Q: What does r²SCAN give for an In atom (bonded to 6 O; 2.63 Å from the defect) at interstitial H (charge -1; as a hydroxyl; nearest metals Zn at 2.3 Å, Zn at 2.5 Å, In at 2.6 Å, In at 2.6 Å and Ga at 3.0 Å) in melt-quenched amorphous InGaZnO4 (quench rate 3 K/ps) (remark: such values missed their lab check, which had only other elements; a learned potential made the glass; it may ionize in a larger cell; metals trap two of the electrons, and in HSE06 such forms are almost never as stable as charge +1)?
A: The ¹¹⁵In quadrupolar coupling constant C_Q is 206 MHz and the electric field gradient asymmetry parameter is 0.51.